DFT results

Task: estimate the GGA-PBEsol result for monoclinic ordered In0.75Ga0.25P0.5As0.5 (#8).
Answer: minimum nearest-neighbour distance 2.377 angstrom

Task: estimate the r²SCAN result for monoclinic CrMoSi2 (#4).
Answer: minimum nearest-neighbour distance 2.319 angstrom

Task: estimate the GGA-PBEsol result for wolframite-type NbO4Sc (#13).
Answer: minimum nearest-neighbour distance 1.880 angstrom

Q: What does GGA-PBEsol give for monoclinic Cu2S3Sn?
A: The minimum nearest-neighbour distance is 2.264 angstrom.

Q: What does GGA-PBE give for monoclinic Mo2Ta2W (#8)?
A: The minimum nearest-neighbour distance is 2.708 angstrom.

Task: estimate the GGA-PBEsol result for Co4SiGe3 (Cm).
Answer: minimum nearest-neighbour distance 2.300 angstrom

Q: What does GGA-PBEsol give for monoclinic O4SiTi (#13)?
A: The minimum nearest-neighbour distance is 1.784 angstrom.

Q: What does GGA-PBE give for monoclinic C3Nb4V2 (#12)?
A: The minimum nearest-neighbour distance is 2.054 angstrom.

Task: estimate the GGA-PBE result for monoclinic CdMg5 (#12).
Answer: minimum nearest-neighbour distance 3.112 angstrom

Task: estimate the r²SCAN result for monoclinic ordered Zr0.5Ti0.5Si2 (#12).
Answer: minimum nearest-neighbour distance 2.333 angstrom

Task: estimate the GGA-PBEsol result for In4P2AsSb (Cm).
Answer: minimum nearest-neighbour distance 2.547 angstrom

Task: estimate the GGA-PBE result for monoclinic N5NbTi2Zr2 (#12).
Answer: minimum nearest-neighbour distance 2.057 angstrom

Q: What does GGA-PBEsol give for monoclinic ordered Li2Si0.5Ge0.5O3 (#8)?
A: The minimum nearest-neighbour distance is 1.609 angstrom.

Task: estimate the GGA-PBE result for monoclinic CuNbO3 (#12).
Answer: minimum nearest-neighbour distance 1.855 angstrom

Q: What does GGA-PBEsol give for monoclinic ordered Ta0.5Nb0.5P (#7)?
A: The minimum nearest-neighbour distance is 2.511 angstrom.

Q: What does GGA-PBE give for monoclinic CoCuNiSn (#11)?
A: The minimum nearest-neighbour distance is 2.506 angstrom.